Simulation summary

PbSmInBr$_6$ [P$\bar{3}$1c] by r2SCAN+rVV10 (remark: 4f levels left out) -> calculated electronic band gap 3.24 eV
SbPoCl [P6$_3$mc] by r2SCAN+rVV10 -> ΔE$_f$ -0.52 eV atom⁻¹